In experiments on HfAu (P4/nmm), a = 3.46 Å (TiCu type (B11)). With PBEsol, we obtain for HfAu (space group #129) a D$_{calc}$ of 16.55 g/cm^3, an average nearest-neighbor distance of 2.827 Å, a cell parameter a of 3.466 Å, a lattice parameter c of 6.274 Å and an average nearest-neighbor distance at the 14-coordinate Hf site of 3.125 Å.
With HSE06, we obtain for Tl$_2$AgRhH$_6$ (space group #164) a D$_{calc}$ of 7.080 g/cm^3, an average nearest-neighbor distance of 1.955 Å, a cell parameter a of 5.634 Å, a lattice parameter c of 5.338 Å and an average nearest-neighbor distance at the 9-coordinate Tl site of 2.869 Å.